Simulation summary

crystal	space group	theory	R(450 nm) [%]	R(550 nm) [%]	R(633 nm) [%]	R(650 nm) [%]
Y4CoAg3	P4/mmm	r2SCAN	39	40	43	44
Y6Bi5Se	C2/m	r²SCAN+rVV10	39	41	40	40
MgHfZr2	R-3m	r2SCAN	58	60	57	56
A15 Mo3Pt	-	r2SCAN	67	69	69	69
thorium disilicide	I41/amd	r2SCAN	54	62	69	70
HoZnIn	P63/mmc	r2SCAN	44	42	49	51
Cu2IrIn	P4/mmm	r2SCAN	53	51	56	57
Ca3LaTe4	Cmmm	r²SCAN+rVV10	23	18	14	13